Simulation summary

1. hydroxylated α-cristobalite SiO2(101) (single silanols, 4.9 OH/nm²), O atom (in C6H20GeHfN3O3; bonded to Ge and Hf; accepting an H bond from O) of the adsorbed product of the step Ge-O-H* + Hf(NMe2)4 → Ge-O-Hf(NMe2)3* + HNMe2 (earlier: GeCl4 binds at O-H and loses Cl as HCl, then H2O replaces the grafted group's Cl with OH, releasing HCl (three times)), coverage 0.61 per nm²: r²SCAN+rVV10 (remark: the product may have lower forms) bond distance R(O–Ge) 1.75 Å, bond distance R(O–Hf) 2.03 Å, r(H···A) as hydrogen-bond acceptor from O–H 1.71 Å, height relative to the topmost heavy atom of the surface before adsorption 1.0 Å
2. Ge(100)-(2×1) with 0.5 ML OH and 0.5 ML H, one of each per dimer, every OH on the same side of the dimer row, reaction O-H* + ZrCl4 → O-ZrCl3* + HCl (first ligand exchange), 1.28 nm² cell: rev-vdW-DF2//r²SCAN+rVV10 (remark: not checked against measurements) E_ads of the unreacted molecule (negative = bound) -1.40 eV, reaction energy ΔE, separated reactants → separated products -0.59 eV, E_rxn with the gaseous product still adsorbed, relative to the separated reactants -0.70 eV, desorption energy E_des (gaseous product) 0.12 eV
3. amorphous 1:3:2 indium-gallium-zinc oxide, Ga atom (neighbours O at 1.85, 1.86 and 1.90 Å; H at 1.62 Å; nearest metal Ga at 2.83 Å; 1.62 Å from the defect) at an O vacancy holding one H (charge 0; as H on metal; the missing O was bonded to 2 Ga and 1 Zn; nearest metals Ga at 1.8 Å, Ga at 1.9 Å, Zn at 2.6 Å, Ga at 3.5 Å and Zn at 3.6 Å): LAK on r²SCAN geometries (remark: a learned potential made the glass; this form is never the stable one in HSE06) s contribution to the local spin moment in the PAW sphere 0.045 electrons, l = 1 projected spin population in the atom's PAW augmentation sphere 0.044 electrons, l = 2 spin population in the atom's PAW augmentation sphere 0.000 electrons
4. zinc blende Ga0.75Sc0.25N doped with 2.08% B on the cation sites, stress-free, one quasi-random Ga35Sc12BN48 cell: r²SCAN (remark: not checked against measurements) energy relative to the wurtzite phase 48.4 meV per formula unit
5. gaseous ZnMeBr, name: bromo(methyl)zinc: ωB97X-D3(BJ) Zn Hirshfeld charge 0.49 e, charge on the methyl ligand from Hirshfeld population analysis -0.19 e, Br Hirshfeld charge -0.30 e
6. wurtzite GaN with Zn on 12.5% of the cation sites and Ti on 12.5% of the cation sites, stress-free, one quasi-random Ga36Zn6Ti6N48 cell: r²SCAN (remark: not checked against measurements) open-circuit LA velocity along c, v_L^D 7.63 km/s
7. dissociative electron attachment to gas-phase InO2 yielding O⁻ and InO: r²SCAN-D4//ωB97X-D3(BJ) (remark: not checked against measurements) thermodynamic energy threshold E_thr at 0 K 1.28 eV
8. the reaction Al(CH3)F* → Al(CH3)* + F* on Al/Co-terminated CoAl(110): rev-vdW-DF2 (remark: this method missed its lab check) activation energy from the adsorbed reactant 0.60 eV
9. H3PO4-assisted hydrolysis of the Si–O bond in Si(CH3)(OH)2-OSiH3 (a low-k organosilicate cluster model) in aqueous solution, 3 further explicit waters, etchant at 1 mol/L, an alternative to the lowest path found, direct path with no adduct: ωB97M-V/SMD//B3LYP-D4 (remark: this method missed its lab check) Gibbs free energy of activation ΔG‡ at 25 °C for the greatest climb from the reactants or any previously reached minimum 102.2 kJ/mol
10. amorphous 1:4:1 indium-gallium-zinc oxide, Ga atom (neighbours O at 1.83, 1.96, 1.98 and 2.05 Å; H at 1.67 Å; nearest metal Zn at 2.99 Å; 1.67 Å from the defect) at an O vacancy holding one H (charge -1; as H on metal; the missing O was bonded to 3 Ga; nearest metals Ga at 1.8 Å, Ga at 2.0 Å, Ga at 2.3 Å, In at 2.8 Å and Ga at 2.9 Å): r²SCAN (remark: such values missed their lab check; a learned potential made the glass; metals trap two of the electrons, and in HSE06 such forms are almost never as stable as charge +1; includes a lasting rearrangement of the glass) quadrupole interaction constant C_Q of the ⁷¹Ga nucleus -13.1 MHz, EFG tensor asymmetry 0.27
11. gas-phase ion-pair formation e⁻ + BMeCl → BMe⁺ + Cl⁻ + e⁻: ωB97M-V//ωB97X-D3(BJ) (remark: not checked against measurements) thermodynamic energy threshold E_thr at 0 K 9.20 eV
12. CH3C(N)NC(CH2)O* dissociation to CH3C(N)NC(CH)O* + H* at the (111) surface of copper: rev-vdW-DF2 (remark: this method missed its lab check) activation energy from the adsorbed reactant 1.34 eV
13. amorphous SiO2 with one OH group per six Si atoms (Si36O75H6 model), reaction Si-O + H2O → Si-OH + H-O of one molecule with one Si-O bond, at one 1.62 Å bond picked as typical, with the attacked Si bonded to 4 O, and the leaving O to 2 Si at an angle of 131° to the bond, in the product: r²SCAN+rVV10 (remark: the glass is a bond-switching model) Bader charge on the attacked Si atom 3.27 e, QTAIM charge of the leaving O atom -1.49 e, q_Bader(O of the molecule) -1.45 e, atoms-in-molecules (AIM) net charge of the transferred hydrogen 0.68 e
14. a-HfO2 (6.7 OH/nm²), reaction O-H* + HfCp2Me2 → O-Hf(C5H5)Me2* + CpH (HfCp2Me2 = bis(cyclopentadienyl)dimethylhafnium) at a full inhibitor layer of bis(dimethylamino)dimethylsilane (bound by SiMe2(NMe2)2 + H* → SiC4H12N* + C2H7N; 1.7 per nm²), less one molecule per cell,, 1.19 nm² cell: r²SCAN+rVV10 (remark: not checked against measurements; includes a rearrangement of the surface; one patch of a glass that a learned potential made) adsorbed-product state energy with respect to the isolated reactants -0.83 eV
15. splitting of surface-bound SiClF into adsorbed SiCl and one fluorine adatom on the silicon-terminated (111) face of C54-structure TiSi2 precovered with 17.6 extra silicon atoms per square nanometer, 1.36 nm² cell: optB88-vdW//rev-vdW-DF2 (remark: not checked against measurements; the surface itself rearranges; the layer rearranges into a lower form than its reference; an adsorbed state may be short-lived; the layer has a lower arrangement that the search missed; the search may have missed a lower arrangement of the layer) surface reaction energy ΔE, each adsorbate in its own cell 0.13 eV
16. gaseous FeCp(CO)⁻, triplet, anion of: carbonyl(cyclopentadienyl)iron: ωB97X-D3(BJ) minimum Fe–C distance between central atom and ligand 1.753 Å, maximum centre-to-ligand Fe–C distance 2.378 Å, carbon–iron–cyclopentadienyl angle 149 degrees